MoSe2, sheet; r2SCAN; ionization energy: 5.57 eV
B2AlAsSb2(11-20) in P3m1, 3.8 Å thin film; HSE06+D3(BJ); electron affinity: 3.78 eV
InAlPSb in P3m1, (11-20) surface, 4.3 Å film; PBE; average nearest-neighbour interatomic distance: 2.461 Å; film thickness measured between the outermost atomic centers: 3.280 Å; minimum distance between any two atoms: 2.317 Å
YScTa2O8 in P1; MACE-MPA-0 (machine-learned potential); Debye temperature derived from elastic moduli: 399.9 K